Simulation summary

r2SCAN meta-GGA run on LaAu (space group Pnma) finished: shear modulus = 18 GPa, Young's modulus = 51 GPa